First-principles data

Formula  Symmetry  Case  Method  Remark  Result  experiment
alpha-rhodium sesquioxide  -  -  PW91  -  hole mass (harmonic mean over directions) 2.242 m_e  -
AuAlCl4  C2/m  at 1 GPa  PBE+D3(BJ)  -  hole mass (harmonic mean over directions) 2.618 m_e  -
rhombohedral Li2NbAsO6  R3  +3% uniaxial strain along [0001]  DFT (PBEsol)  doubtful  hole mass (harmonic mean over directions) 2.594 m_e  -
monoclinic ordered In1.5Al0.5O3  Cm  -  DFT (PBEsol)  -  hole mass (harmonic mean over directions) 1.545 m_e  -
trigonal Zn4SSe2Te  P3m1  +0.8% biaxial strain in the (0001) plane  r2SCAN meta-GGA  -  hole mass (harmonic mean over directions) 0.322 m_e; energy relative to the unstrained cell 1.119 meV/atom; mean in-plane stress, positive in tension 1.019 GPa  -
orthorhombic ordered GaP0.5As0.5  Pmn2_1  +2% biaxial strain in the (001) plane, other dimensions held  r2SCAN meta-GGA  -  hole mass (harmonic mean over directions) 0.174 m_e; energy relative to the unstrained cell 9.402 meV/atom; mean in-plane stress, positive in tension 3.360 GPa  -
orthorhombic Ba2SrTi3O9  Cmmm  at 12 GPa  r2SCAN meta-GGA  doubtful  hole mass (harmonic mean over directions) 1.135 m_e  -
orthorhombic In2VPO8  Amm2  +1.2% biaxial strain in the (001) plane  MS2  -  hole mass (harmonic mean over directions) 1.603 m_e  -
monoclinic CsLiH4SO5  Cm  +1.5% biaxial strain in the (001) plane  r2SCAN+rVV10  doubtful  hole mass (harmonic mean over directions) 3.208 m_e  -
orthorhombic ZrGe2SiO8  Imm2  at 4 GPa  r2SCAN meta-GGA  -  hole mass (harmonic mean over directions) 1.527 m_e  -
rutile stannic oxide  -  -  DFT (PBE)  -  hole mass (harmonic mean over directions) 1.462 m_e  -
trigonal ordered Cd0.5Zn0.5Te  P3m1  +0.75% biaxial strain in the (0001) plane  PBE+D3(BJ)  -  hole mass (harmonic mean over directions) 0.197 m_e; energy relative to the unstrained cell 0.895 meV/atom; mean in-plane stress, positive in tension 0.608 GPa  -
alpha-gallium orthophosphate  -  +2% biaxial strain in the (0001) plane  DFT (PBE)  doubtful  hole mass (harmonic mean over directions) 5.411 m_e  -
anatase titania  I4_1/amd  -  GFN1-xTB (tight binding)  doubtful  hole mass (harmonic mean over directions) 1.206 m_e  hole mass = 0.8 m_e (anatase, 298 K)
tetragonal K2GeBr6  P4/mnc  on the lattice of K2SnBr6  PBE+D3(BJ)  doubtful  hole mass (harmonic mean over directions) 1.373 m_e  -
monoclinic Y3Sc2InN6  Cm  -  DFT (PBEsol)  -  hole mass (harmonic mean over directions) 0.617 m_e  -
MgCdSn2O6  R3  +1% uniaxial strain along [1-100]  DFT (PBEsol)  -  hole mass (harmonic mean over directions) 2.176 m_e; energy relative to the unstrained cell 0.685 meV/atom; uniaxial stress, positive in tension 1.947 GPa  -
tetragonal Cs2Pb2Cl3Br3  P-4m2  +1% biaxial strain in the (001) plane  DFT (PBEsol)  -  hole mass (harmonic mean over directions) 0.198 m_e  -
monoclinic TaNbO5  Pm  +2% uniaxial strain along [001]  DFT (PBE)  -  hole mass (harmonic mean over directions) 1.935 m_e  -
monoclinic ordered Cd0.75Zn0.25Te  Cm  -1.5% biaxial strain in the (001) plane  DFT (PBEsol)  -  hole mass (harmonic mean over directions) 0.182 m_e; energy relative to the unstrained cell 2.973 meV/atom; mean in-plane stress, positive in tension -0.906 GPa  -
monoclinic TiSiO4 (titanium orthosilicate)  P2/c  at 8 GPa  DFT (PBE)  doubtful  hole mass (harmonic mean over directions) 1.606 m_e  -
Sr2AlBiO6  Fm-3m  at 9 GPa  r2SCAN+D3(BJ)  doubtful  hole mass (harmonic mean over directions) 0.962 m_e  -
rhombohedral InAlO3  R3m  -  DFT (PBE)  doubtful  hole mass (harmonic mean over directions) 1.540 m_e  -
orthorhombic Li3TaO4 (lithium orthotantalate)  Pmn2_1  -  DFT (PBE)  doubtful  hole mass (harmonic mean over directions) 3.229 m_e  -
monoclinic K2Hg3Ge2Te8  C2  -  PBE+D3(BJ)  doubtful: the gap is so narrow that the bands may be inverted  hole mass (harmonic mean over directions) 0.817 m_e  -
WMoS2Se2  Pm  -1% biaxial strain in the (001) plane  PBE+D3(BJ)  -  hole mass (harmonic mean over directions) 0.871 m_e; energy relative to the unstrained cell 3.037 meV/atom; mean in-plane stress, positive in tension -2.663 GPa  -
Al2TiO5  Cmc21  +3% uniaxial strain along [010]  DFT (PBEsol)  doubtful  hole mass (harmonic mean over directions) 1.387 m_e  -
In3GaAl2N6  P3m1  -  DFT-LDA  doubtful: the gap is so narrow that the bands may be inverted  hole mass (harmonic mean over directions) 0.305 m_e  -
orthorhombic silicon diselenide  Ibam  +0.75% biaxial strain in the (001) plane  r2SCAN+rVV10  -  hole mass (harmonic mean over directions) 1.327 m_e; energy relative to the unstrained cell 0.077 meV/atom; mean in-plane stress, positive in tension 0.181 GPa  -
monoclinic ordered Ga0.5Al0.5Sb  Cm  -  DFT (PBE)  -  hole mass (harmonic mean over directions) 0.083 m_e  -
tetragonal ZrGeO4 (zirconium germanate)  I-4m2  -  DFT-LDA  doubtful  hole mass (harmonic mean over directions) 5.529 m_e  -
hexagonal Rb5CuSe3  P-62m  +2% biaxial strain in the (11-20) plane  r2SCAN meta-GGA  doubtful  hole mass (harmonic mean over directions) 3.056 m_e  -